| Crystal | Case | Theory | Remark | Result |
|---|---|---|---|---|
| elementary step O₃* + * → O₂* + O* on Ru(101̄1) | - | RPBE//rev-vdW-DF2 | it probably has a faster way to split; no saddle, as the path falls straight to the products; a reactant or product has no intact minimum | energy of the highest point on the proposed path relative to the gas-phase reactant -3.21 eV |
| bond-breaking step MoO₂I₂* → MoO₂I* + I* on oxygen-precovered molybdenum (110), 10.7 O nm⁻² | A = 1.12 nm² | rev-vdW-DF2 | this method missed its lab check on clean surfaces' barriers; the layer has a lower arrangement that the search missed; the barrier may be far too high, as the path may not begin at the reactant's lowest pose; the layer rearranges into a higher form than its reference, and a lower one may exist; no saddle was found on the path | energy of the highest point on the proposed path relative to the gas-phase reactant -2.96 eV; change in peak energy of the proposed reaction pathway from the clean surface, both referenced to the gas phase 2.97 eV |